Relaxed structures from a DFT study of the C vacancy at the 30° Shockley partial in C (Fd-3m)

They can include metastable forms and reference structures, such as a clean host or a free molecule. Learned potentials proposed many of the starting structures, and made any amorphous part.

The defect in the dipole's cell (C575, charge -1, net moment 1 μB), relaxed in r2SCAN:
575
Lattice="13.4648 -12.3769 0.6472 12.7765 12.3769 -0.4994 0 0 10.0687" pbc="T T T"
C 7.854 5.919 -0.179
C 10.813 3.853 -0.057
C 16.626 4.377 -0.071
C 12.254 5.911 -0.054
C 16.612 5.909 -0.083
C 9.324 6.436 -0.112
C 18.058 6.426 -0.123
C 9.332 7.992 -0.096
C 9.403 1.783 -0.023
C 13.78 1.799 0.014
C 10.849 2.311 -0.017
C 15.218 2.318 -0.008
C 15.185 3.858 -0.041
C 12.267 4.369 -0.044
C 13.709 6.422 -0.049
C 13.715 7.963 -0.035
C 10.808 8.496 -0.044
C 15.167 8.47 -0.043
C 10.839 10.042 0.005
C 15.189 10.01 -0.007
C 12.318 10.553 0.03
C 8.116 -0.293 0.134
C 12.401 -0.262 0.086
C 9.508 0.237 0.077
C 13.835 0.255 0.067
C 8.142 -1.855 0.207
C 6.736 -3.944 0.315
C 6.734 -2.457 0.305
C 19.839 -2.292 0.343
C 5.28 -4.433 0.378
C 19.841 -3.847 0.37
C 3.848 -1.861 0.469
C 21.329 -1.804 0.521
C 3.883 -0.283 0.56
C 21.336 -0.314 0.55
C 2.502 0.25 0.624
C 2.627 1.814 0.743
C 25.871 -0.258 0.759
C 24.434 0.269 0.811
C 4.128 2.316 0.805
C 4.16 3.862 0.864
C 21.696 2.357 1.014
C 21.689 3.902 1.011
C 5.642 4.358 0.977
C 7.118 6.447 1.043
C 20.311 0.369 1.087
C 20.279 1.854 1.084
C 8.607 3.844 1.138
C 18.799 4.391 1.12
C 18.788 5.919 1.114
C 6.025 -0.437 1.202
C 7.182 1.745 1.155
C 8.639 2.295 1.187
C 17.392 2.33 1.208
C 13.005 3.854 1.225
C 17.361 3.867 1.176
C 10.069 4.368 1.177
C 14.452 4.369 1.216
C 10.059 5.918 1.165
C 14.438 5.907 1.205
C 11.523 6.429 1.197
C 15.886 6.419 1.187
C 11.53 7.976 1.214
C 15.888 7.953 1.195
C 12.995 8.484 1.232
C 14.584 -0.258 1.334
C 18.965 -0.228 1.325
C 11.66 0.251 1.334
C 16.02 0.262 1.308
C 11.596 1.795 1.267
C 15.96 1.806 1.252
C 13.039 2.313 1.259
C 13.025 10.028 1.274
C 14.486 10.538 1.278
C 11.742 -10.54 1.395
C 13.201 -10.027 1.391
C 13.239 -8.483 1.433
C 14.701 -7.975 1.448
C 13.236 -3.859 1.442
C 13.202 -2.318 1.408
C 10.288 -1.816 1.419
C 14.646 -1.801 1.399
C 10.229 -0.272 1.361
C 7.346 0.202 1.352
C 10.354 -7.961 1.475
C 10.355 -6.428 1.483
C 14.713 -6.43 1.466
C 11.802 -5.912 1.463
C 16.176 -5.92 1.496
C 11.789 -4.375 1.453
C 16.168 -4.372 1.486
C 8.886 -3.884 1.498
C 17.63 -3.852 1.524
C 8.861 -2.346 1.466
C 17.604 -2.303 1.476
C 19.069 -1.764 1.51
C 19.116 -6.453 1.618
C 7.458 -5.941 1.565
C 7.451 -4.42 1.559
C 6.008 -1.91 1.551
C 20.587 -4.362 1.683
C 4.556 -3.919 1.659
C 4.571 -2.395 1.673
C 22.061 -3.844 1.792
C 22.083 -2.27 1.837
C 4.736 0.212 1.794
C 23.579 -1.767 1.911
C 1.778 -0.27 1.863
C 0.357 0.26 1.897
C 23.724 -0.243 2.02
C 4.864 1.764 2.059
C 22.401 1.951 2.246
C 6.385 2.247 2.303
C 6.384 3.823 2.285
C 20.965 4.409 2.299
C 7.854 5.921 2.338
C 19.537 2.367 2.377
C 19.523 3.891 2.36
C 7.857 4.356 2.355
C 16.629 4.375 2.443
C 16.614 5.909 2.432
C 9.323 6.439 2.402
C 18.06 6.425 2.391
C 9.331 7.999 2.417
C 18.165 0.279 2.536
C 9.394 1.782 2.496
C 13.783 1.799 2.529
C 18.119 1.825 2.465
C 10.846 2.308 2.501
C 15.221 2.316 2.507
C 10.811 3.852 2.459
C 15.187 3.857 2.474
C 12.267 4.368 2.472
C 12.254 5.912 2.461
C 13.71 6.423 2.466
C 13.717 7.965 2.479
C 10.804 8.502 2.468
C 15.172 8.473 2.472
C 15.201 10.015 2.506
C 10.832 10.05 2.515
C 12.312 10.555 2.546
C 13.909 -10.549 2.632
C 12.408 -0.261 2.601
C 16.751 -0.248 2.582
C 9.469 0.239 2.607
C 13.842 0.256 2.581
C 11.04 -10 2.687
C 15.383 -10.036 2.656
C 11.081 -8.463 2.716
C 15.423 -8.493 2.707
C 12.525 -7.957 2.703
C 12.532 -6.422 2.717
C 13.984 -5.912 2.72
C 9.617 -4.389 2.745
C 13.972 -4.372 2.711
C 11.057 -3.866 2.712
C 15.426 -3.858 2.722
C 11.026 -2.326 2.679
C 15.391 -2.315 2.682
C 8.119 -1.836 2.729
C 12.462 -1.805 2.655
C 16.839 -1.792 2.687
C 8.025 -0.302 2.662
C 16.898 -7.99 2.755
C 8.184 -6.446 2.799
C 16.91 -6.438 2.774
C 9.629 -5.922 2.756
C 18.38 -5.926 2.84
C 18.378 -4.363 2.824
C 6.717 -3.902 2.835
C 6.701 -2.356 2.825
C 5.278 -4.424 2.893
C 19.851 -3.83 2.893
C 19.844 -2.26 2.873
C 3.883 -1.86 2.982
C 21.361 -1.732 3.119
C 3.987 -0.303 3.064
C 2.548 0.245 3.122
C 25.854 -0.256 3.283
C 24.413 0.274 3.296
C 2.638 1.81 3.253
C 4.133 2.308 3.317
C 4.163 3.86 3.378
C 21.385 -0.253 3.522
C 21.682 2.395 3.515
C 21.682 3.92 3.542
C 5.644 4.357 3.492
C 20.227 0.411 3.616
C 20.256 1.887 3.635
C 18.795 4.397 3.64
C 18.786 5.922 3.63
C 7.119 6.448 3.559
C 7.161 1.737 3.682
C 8.632 2.289 3.706
C 17.385 2.332 3.729
C 8.603 3.841 3.655
C 13.005 3.854 3.74
C 17.357 3.87 3.695
C 10.068 4.366 3.693
C 14.452 4.369 3.731
C 10.059 5.916 3.68
C 14.437 5.907 3.721
C 11.523 6.428 3.712
C 15.885 6.419 3.702
C 11.532 7.975 3.727
C 15.886 7.951 3.712
C 12.997 8.483 3.746
C 18.917 -0.212 3.806
C 11.664 0.251 3.843
C 16.012 0.263 3.831
C 11.597 1.795 3.781
C 15.955 1.807 3.772
C 13.04 2.313 3.774
C 13.029 10.026 3.785
C 14.491 10.538 3.789
C 11.742 -10.537 3.906
C 13.201 -10.026 3.908
C 13.201 -2.318 3.926
C 10.29 -1.816 3.93
C 14.644 -1.801 3.918
C 10.236 -0.271 3.868
C 14.581 -0.257 3.856
C 7.27 0.2 3.936
C 13.239 -8.482 3.95
C 10.353 -7.954 3.995
C 14.701 -7.973 3.966
C 10.355 -6.425 4.003
C 14.713 -6.429 3.984
C 11.802 -5.911 3.981
C 16.176 -5.919 4.014
C 11.789 -4.374 3.971
C 16.168 -4.371 4.004
C 8.887 -3.884 4.009
C 13.235 -3.859 3.96
C 17.63 -3.849 4.042
C 8.863 -2.346 3.977
C 17.599 -2.3 3.995
C 19.056 -1.749 4.023
C 19.117 -6.452 4.135
C 7.458 -5.94 4.072
C 7.451 -4.42 4.065
C 20.591 -4.36 4.201
C 4.552 -3.922 4.179
C 4.561 -2.402 4.208
C 5.982 -1.907 4.161
C 22.071 -3.858 4.311
C 22.103 -2.306 4.374
C 23.594 -1.804 4.433
C 1.791 -0.271 4.366
C 4.657 0.218 4.377
C 0.37 0.26 4.4
C 5.969 -0.435 4.524
C 23.69 -0.24 4.555
C 22.275 0.316 4.635
C 4.842 1.773 4.588
C 22.366 1.863 4.733
C 6.378 2.258 4.823
C 6.381 3.826 4.803
C 20.96 4.425 4.822
C 19.528 2.383 4.91
C 19.516 3.908 4.887
C 7.857 4.356 4.872
C 7.855 5.919 4.854
C 16.611 5.91 4.949
C 9.327 6.433 4.919
C 18.056 6.427 4.907
C 9.338 7.986 4.935
C 9.403 1.783 5.01
C 13.779 1.799 5.046
C 18.114 1.834 4.988
C 10.85 2.31 5.016
C 15.215 2.318 5.024
C 10.813 3.853 4.975
C 15.183 3.858 4.991
C 12.268 4.369 4.988
C 16.624 4.378 4.96
C 12.255 5.911 4.977
C 13.71 6.422 4.983
C 13.716 7.962 4.996
C 10.814 8.491 4.985
C 15.168 8.47 4.989
C 10.852 10.036 5.033
C 15.189 10.009 5.025
C 13.916 -10.55 5.144
C 12.401 -0.262 5.119
C 16.755 -0.245 5.107
C 9.509 0.237 5.111
C 13.834 0.256 5.1
C 18.181 0.29 5.063
C 12.326 10.548 5.061
C 11.041 -10.015 5.197
C 15.388 -10.038 5.17
C 11.068 -8.475 5.233
C 15.425 -8.494 5.222
C 12.52 -7.966 5.22
C 12.528 -6.426 5.235
C 13.983 -5.914 5.237
C 13.971 -4.372 5.228
C 11.055 -3.863 5.23
C 15.425 -3.858 5.24
C 11.024 -2.324 5.197
C 15.39 -2.314 5.2
C 8.142 -1.855 5.241
C 12.459 -1.805 5.173
C 16.838 -1.789 5.207
C 8.116 -0.293 5.168
C 16.899 -7.991 5.271
C 8.181 -6.432 5.32
C 16.911 -6.438 5.29
C 9.627 -5.916 5.275
C 9.615 -4.385 5.263
C 18.379 -4.361 5.34
C 6.736 -3.943 5.348
C 6.734 -2.457 5.338
C 18.381 -5.926 5.356
C 5.28 -4.432 5.408
C 19.853 -3.828 5.409
C 19.851 -2.25 5.392
C 3.849 -1.861 5.501
C 21.381 -1.766 5.636
C 3.883 -0.283 5.593
C 2.502 0.25 5.656
C 25.878 -0.261 5.791
C 24.462 0.269 5.824
C 2.628 1.814 5.776
C 4.129 2.315 5.838
C 21.533 -0.207 5.916
C 4.161 3.862 5.898
C 21.673 2.394 6.038
C 5.643 4.357 6.011
C 21.684 3.916 6.052
C 18.781 5.935 6.148
C 7.12 6.444 6.075
C 6.025 -0.438 6.236
C 7.183 1.744 6.189
C 20.232 1.915 6.163
C 8.639 2.295 6.221
C 17.375 2.341 6.246
C 8.607 3.842 6.171
C 17.351 3.879 6.212
C 10.071 4.365 6.21
C 14.451 4.37 6.25
C 18.786 4.42 6.156
C 10.061 5.913 6.198
C 14.437 5.908 6.239
C 11.525 6.426 6.23
C 15.885 6.421 6.22
C 11.536 7.97 6.246
C 15.887 7.953 6.229
C 16.003 0.265 6.347
C 11.595 1.795 6.301
C 15.949 1.81 6.289
C 13.039 2.313 6.293
C 13.004 3.855 6.258
C 12.999 8.48 6.266
C 13.032 10.023 6.308
C 14.49 10.536 6.311
C 11.754 -10.54 6.421
C 13.209 -10.027 6.422
C 13.2 -2.318 6.444
C 14.642 -1.801 6.435
C 10.229 -0.272 6.396
C 14.576 -0.257 6.371
C 18.894 -0.208 6.353
C 7.346 0.202 6.386
C 11.66 0.252 6.368
C 13.241 -8.484 6.466
C 10.353 -7.957 6.511
C 14.703 -7.975 6.482
C 10.355 -6.425 6.519
C 14.713 -6.43 6.501
C 11.802 -5.912 6.498
C 16.176 -5.92 6.531
C 11.789 -4.375 6.488
C 16.167 -4.372 6.52
C 8.886 -3.881 6.533
C 13.234 -3.859 6.477
C 8.861 -2.345 6.5
C 17.598 -2.302 6.512
C 10.288 -1.815 6.454
C 19.056 -1.752 6.544
C 20.222 0.437 6.495
C 7.456 -5.933 6.601
C 7.45 -4.415 6.594
C 17.63 -3.85 6.559
C 6.008 -1.91 6.585
C 19.117 -6.453 6.652
C 20.594 -4.366 6.715
C 4.556 -3.918 6.692
C 4.571 -2.395 6.706
C 22.078 -3.871 6.825
C 4.736 0.212 6.828
C 22.111 -2.325 6.881
C 23.615 -1.82 6.947
C 1.783 -0.272 6.896
C 0.366 0.258 6.931
C 23.749 -0.255 7.065
C 22.37 0.275 7.127
C 4.864 1.764 7.093
C 22.396 1.856 7.237
C 6.385 2.246 7.337
C 6.384 3.822 7.319
C 20.963 4.424 7.335
C 19.511 2.451 7.407
C 19.505 3.939 7.397
C 7.858 4.353 7.389
C 7.855 5.916 7.371
C 9.327 6.429 7.436
C 18.056 6.434 7.428
C 9.394 1.782 7.531
C 18.101 1.847 7.502
C 10.846 2.308 7.536
C 15.216 2.319 7.544
C 10.812 3.852 7.494
C 15.184 3.859 7.51
C 12.267 4.368 7.507
C 16.624 4.381 7.48
C 12.255 5.911 7.496
C 16.611 5.913 7.468
C 13.711 6.422 7.502
C 9.338 7.977 7.452
C 13.718 7.964 7.515
C 10.813 8.487 7.505
C 15.173 8.472 7.507
C 15.203 10.014 7.542
C 12.406 -0.261 7.637
C 16.731 -0.244 7.627
C 9.469 0.24 7.642
C 13.838 0.257 7.618
C 18.127 0.284 7.572
C 13.78 1.8 7.565
C 10.85 10.03 7.555
C 12.324 10.545 7.583
C 13.914 -10.551 7.666
C 11.053 -10.015 7.71
C 15.386 -10.037 7.69
C 11.073 -8.475 7.747
C 15.424 -8.493 7.741
C 12.523 -7.966 7.736
C 13.971 -4.373 7.745
C 11.057 -3.864 7.747
C 11.026 -2.325 7.714
C 15.389 -2.316 7.718
C 12.461 -1.805 7.691
C 16.835 -1.79 7.724
C 8.025 -0.301 7.696
C 16.898 -7.99 7.789
C 8.185 -6.436 7.835
C 12.529 -6.426 7.751
C 16.91 -6.438 7.808
C 9.629 -5.917 7.791
C 13.983 -5.915 7.754
C 9.618 -4.386 7.78
C 15.424 -3.859 7.756
C 8.119 -1.835 7.763
C 18.381 -5.927 7.873
C 5.276 -4.42 7.929
C 18.379 -4.364 7.856
C 6.716 -3.898 7.87
C 19.855 -3.837 7.922
C 6.7 -2.354 7.86
C 19.859 -2.268 7.9
C 3.884 -1.861 8.017
C 21.4 -1.787 8.122
C 3.989 -0.303 8.099
C 2.55 0.244 8.157
C 20.282 0.426 8.202
C 25.873 -0.263 8.321
C 21.605 -0.227 8.322
C 2.639 1.809 8.288
C 24.458 0.263 8.356
C 4.133 2.307 8.351
C 4.163 3.858 8.412
C 21.687 2.389 8.537
C 5.643 4.355 8.526
C 20.265 1.9 8.579
C 21.691 3.912 8.563
C 7.118 6.441 8.592
C 7.16 1.737 8.716
C 8.632 2.289 8.741
C 8.603 3.84 8.69
C 17.355 3.876 8.732
C 10.068 4.365 8.73
C 18.791 4.413 8.678
C 10.059 5.914 8.717
C 18.783 5.931 8.67
C 11.524 6.426 8.749
C 15.884 6.42 8.739
C 15.886 7.951 8.749
C 18.975 -0.211 8.797
C 11.597 1.796 8.817
C 15.953 1.809 8.809
C 13.039 2.313 8.811
C 17.382 2.338 8.765
C 13.004 3.855 8.776
C 14.451 4.369 8.768
C 14.437 5.907 8.757
C 11.533 7.971 8.766
C 12.998 8.481 8.784
C 13.031 10.024 8.825
C 14.492 10.537 8.826
C 11.751 -10.544 8.943
C 13.206 -10.028 8.942
C 10.235 -0.27 8.903
C 14.578 -0.257 8.895
C 11.663 0.252 8.878
C 16.008 0.264 8.87
C 13.239 -8.485 8.984
C 10.355 -7.958 9.026
C 14.701 -7.975 9
C 10.356 -6.426 9.036
C 14.713 -6.43 9.018
C 11.802 -5.912 9.015
C 16.176 -5.92 9.048
C 11.789 -4.375 9.005
C 16.168 -4.371 9.037
C 8.887 -3.882 9.044
C 13.235 -3.859 8.995
C 8.863 -2.345 9.012
C 13.201 -2.318 8.961
C 17.606 -2.298 9.023
C 10.29 -1.815 8.965
C 14.644 -1.801 8.954
C 19.075 -1.754 9.047
C 7.27 0.201 8.971
C 7.458 -5.936 9.109
C 7.451 -4.417 9.101
C 17.632 -3.85 9.074
C 19.116 -6.456 9.168
C 20.589 -4.373 9.232
C 4.552 -3.922 9.217
C 4.56 -2.402 9.244
C 5.982 -1.907 9.197
C 22.073 -3.877 9.338
C 22.097 -2.341 9.383
C 1.793 -0.272 9.403
C 4.657 0.218 9.412
C 0.374 0.258 9.44
C 23.597 -1.82 9.468
C 5.969 -0.435 9.56
C 23.704 -0.257 9.595
C 22.288 0.275 9.638
C 4.842 1.773 9.622
C 22.37 1.835 9.762
C 6.381 3.826 9.838
C 20.968 4.413 9.849
C 6.377 2.258 9.858
C 19.552 2.357 9.911
C 19.528 3.892 9.905
C 7.857 4.356 9.907
C 18.133 1.826 10.013
C 16.778 -0.247 10.132
C 18.224 0.29 10.077
C 13.915 -10.551 10.181
C 11.04 -10.026 10.231
C 15.387 -10.038 10.205
C 11.024 -2.325 10.231
C 15.395 -2.314 10.233
C 12.46 -1.805 10.208
C 16.848 -1.789 10.238
C 11.067 -8.481 10.265
C 15.424 -8.495 10.256
C 12.52 -7.969 10.254
C 16.898 -7.993 10.305
C 12.528 -6.428 10.268
C 16.91 -6.441 10.324
C 9.628 -5.919 10.307
C 13.983 -5.915 10.271
C 9.615 -4.386 10.296
C 13.972 -4.373 10.262
C 11.056 -3.864 10.264
C 15.427 -3.857 10.273
C 8.184 -6.438 10.35
C 18.378 -5.931 10.39
C 18.375 -4.372 10.373
